a 3-atom Zn cluster on TiN(111), with a full layer of F in the places of the next N, lowest form found, unreacted with the surface / r2SCAN+rVV10 (remark: this method missed its lab check; an idealized termination) / binding energy per atom relative to isolated adatoms (positive = bound): 0.18 eV / energy required to detach a single atom from the cluster onto the bare surface as an isolated adatom: 0.43 eV / formation energy per atom relative to the bulk metal: 1.39 eV / per-atom atomization energy of the supported cluster, to free atoms and the bare surface: 0.29 eV
amorphous In-Ga oxide (In:Ga = 1:2), In atom (bonded to 5 O and 1 H; to 6 O without the defect; 2.11 Å from the defect) at interstitial H (charge -1; as H on metal; nearest metals Ga at 1.7 Å, In at 2.1 Å, Ga at 2.5 Å, Ga at 3.1 Å and Ga at 3.4 Å) / r2SCAN meta-GGA (remark: not checked against measurements; a learned potential made the glass; usually not the lowest form at this charge; without the cell's charged background, about 0.2 eV higher per unit of positive charge; with the core hole its sign may differ) / initial-state In 1s binding energy relative to the average for indium in the defect-free film: 0.36 eV / initial-state In 1s core-level binding energy shift relative to the same atom in the defect-free structure: 0.18 eV
glassy Zr$_{2}$Al$_{2}$O$_{7}$, reaction Al-O + HCl → Al-Cl + H-O of one molecule with one Al-O bond, in the reacted configuration of a chosen 1.83 Å Al–O bond whose attacked Al is bonded to 4 O and whose leaving O is bonded to 3 Al and 1 Zr at 92°, 101° and 110° to it / r2SCAN+rVV10 (remark: a learned potential made the glass; other bonds change too; the molecule falls apart with no barrier; the attacked bond doesn't fully break) / partial charge of the attacked aluminum from Bader analysis: 2.48 e / AIM charge on the departing oxygen atom: -1.49 e / Bader charge of the molecule-derived Cl: -0.73 e / net Bader charge on the transferring H: 0.65 e
a Si dangling bond (backed by two Si and one O) near the interface of HfSiO4 on Si(001), 0.6 Å into the Si from interface 2, the lower (001) face of Si against HfSiO4, total charge 0, reaction: Si-H → H in one of that atom's back bonds / HISS (remark: one path at one site in one model; the same calculation in HSE06 missed its lab check) / ΔE‡ (forward): 2.30 eV / reverse barrier: 0.18 eV / energy of reaction (final minus initial state): 2.12 eV
polar orthorhombic hafnium oxide [Pca2$_{1}$], Zr substitutional on Hf adjacent to a Ta substitutional on Hf, charge -1, spin 1, about C1 symmetry, nucleus: O with 2 Hf at 2.08 to 2.09 Å and 1 Ta at 2.12 Å, 2.12 Å from the atom with the most spin / HSE06 hybrid DFT (remark: the electron may be partly the host's own) / ¹⁷O A$_{iso}$: 3.77 MHz / ¹⁷O dipolar hyperfine coupling T (A∥ = a$_{iso}$ + 2T): 1.23 MHz / ¹⁷O quadrupole coupling constant: 2.09 MHz / asymmetry parameter of the electric-field-gradient (EFG) tensor: 0.40 / Voronoi spin population of the atom: 0.067 electrons / s-projected spin magnetization within the atom's PAW sphere: -0.001 electrons
non-crystalline In–Ga–Zn oxide with [In]:[Ga]:[Zn] = 2:1:3, In atom (bonded to 5 O and 1 H; to 6 O without the defect; 2.27 Å from the defect) at an O vacancy holding one H (charge -1; as H on metal; the missing O was bonded to 3 In and 1 Zn; nearest metals In at 2.0 Å, Zn at 2.4 Å, In at 2.4 Å, In at 2.5 Å and Zn at 2.9 Å) / r2SCAN meta-GGA (remark: not checked against measurements; a learned potential made the glass; metals trap two of the electrons, and in HSE06 such forms are almost never as stable as charge +1; includes a lasting rearrangement of the glass; without the cell's charged background, about 0.2 eV higher per unit of positive charge; with the core hole its sign may differ) / initial-state In 1s binding energy relative to the average for indium in the defect-free film: -0.06 eV / initial-state In 1s core-level binding energy shift relative to the same atom in the defect-free structure: 0.35 eV
reaction Cu(CF3C(O)CC(CF3)O)(hfac)* → Cu(hfac)* + CF3C(O)CC(CF3)O* on Al/Cu-terminated η2-CuAl(001) (axes b < c < a), hfac: hexafluoroacetylacetonate / harmonic transition-state theory on optB88-vdW//rev-vdW-DF2 (remark: the same calculation in rev-vdW-DF2 missed its lab check on barriers; only an estimate, as no saddle converged) / log10 k$_{fwd}$ (s⁻¹) at 200 °C: 6.1 / log10 k$_{fwd}$ (s⁻¹) at 300 °C: 7.3 / log10 k$_{fwd}$ (s⁻¹) at 400 °C: 8.1 / log10 of the backward rate constant in site⁻¹ s⁻¹ at 300 °C and unit coverages: 1.7
zirconium nitride [Fm$\bar{3}$m], constant hydrostatic P = 4 GPa, tension ∥ [111], other σ$_{ij}$ relaxed, σ and ε referenced to the state under P alone / r2SCAN meta-GGA (remark: past the first instability in r2SCAN) / ΔV/V$_{0}$ at 37.5% tensile strain: 25.0 % / ΔV/V$_{0}$ at 40% tensile strain: 27.2 % / ΔV/V$_{0}$ at 42.5% tensile strain: 29.0 % / ΔV/V$_{0}$ at 45% tensile strain: 30.8 % / ΔV/V$_{0}$ at 47.5% tensile strain: 31.8 %
β-Si$_{3}$N$_{4}$(10$\bar{1}$0) with NH$_{2}$ and NH coverages of 4.5 and 4.5 nm⁻², band of the N-H stretch of NH bonded to two Si (2 modes per cell) at the reacting site after the step N-H* + Hf(NMe2)4 → N-Hf(NMe2)3* + HNMe2, computational cell 1.3 nm² in area / DFT (PBEsol) (remark: such values missed their lab check in r2SCAN+rVV10; the product may have lower forms) / intensity-weighted harmonic frequency ΣI_iω_i/ΣI_i: 3452 cm^-1
rhombohedral barium titanate, Na substitutional on Ba, chemical potentials referenced to the elemental phases / HSE06 hybrid DFT (remark: not checked against measurements) / formation energy with the Fermi level at midgap: 3.61 eV / most stable charge state with the Fermi level at midgap: -1 e / charge-state +3 formation energy (E$_{F}$ at the VB maximum): 2.48 eV / charge-state +2 formation energy (E$_{F}$ at the VB maximum): 3.19 eV / charge-state +1 formation energy (E$_{F}$ at the VB maximum): 4.00 eV / charge-state -1 formation energy (E$_{F}$ at the VB maximum): 5.69 eV
bare W(110), one impact of a neutral 25 eV H atom, incident along the normal, on a line that passes 0.87 Å from W at the top and 0.84 Å from W 2.1 Å below the top, slab at 0 K, depths below the host's highest atom, negative above it / r2SCAN molecular dynamics (remark: one trajectory, not a mean; leaves out the loss to the electrons, which may be larger) / distance from the projectile to the nearest atom at 0.1 fs: 2.85 Å / distance from the projectile to the nearest atom at 1 fs: 2.25 Å / distance from the projectile to the nearest atom at 1.9 fs: 1.69 Å / distance from the projectile to the nearest atom at 2.8 fs: 1.21 Å / distance from the projectile to the nearest atom at 3.8 fs: 1.10 Å / distance from the projectile to the nearest atom at 4.7 fs: 1.53 Å
surface-hydroxylated α-Al$_{2}$O$_{3}$(0001) with bridge-bonded OH at an areal density of 15.3 nm⁻², band of the O-H stretch of OH bonded to two Al (one mode per cell) at the reacting site after the step O-H* + Ru(EtCp)2 → O-Ru(EtCp)* + EtCpH, computational cell 1.4 nm² in area / r2SCAN+rVV10 (remark: the product may have lower forms) / average length of the bonds undergoing the stretching vibration: 0.961 Å / bond-projected interatomic force constant in Cartesian coordinates: 49.3 eV/Å²